DFT results

When monoclinic Nd2O2(O2) (C2/m) (at 300 kelvin) is calculated with DFT-r2SCAN, the third-order anharmonic force in classically sampled thermal configurations as a percent of the harmonic force is 18, the 100 × τ_4ph⁻¹/τ_total⁻¹ for heat-carrying modes is 5 and the coherence contribution to lattice thermal conductivity in percent is 1.